Computed values

Formula, Space group, System, Functional, Result
AsCoO6Sr, P312, "neutral cobalt self-interstitial, supercell size: 27 atoms", r²SCAN, total spin magnetic moment of the cell 3 μ_B; largest single-site spin moment (m_max) 0.765 μ_B
C4NZr8, R-3m, -, r²SCAN, mean atomic volume 15.8 Å^3/atom